Zr2InN (space group P6_3/mmc), biaxial ε∥ = +1.5%, (0001) plane / PET-OMat-S (machine-learned potential) / min. optical phonon freq. at Γ (imag. as negative) 59.16 cm⁻¹
CaAl2S4 (space group R-3m), [1-100], [0001] shear strain component = +3% / rVV10 / min. optical phonon freq. at Γ (imag. as negative) 54.56 cm⁻¹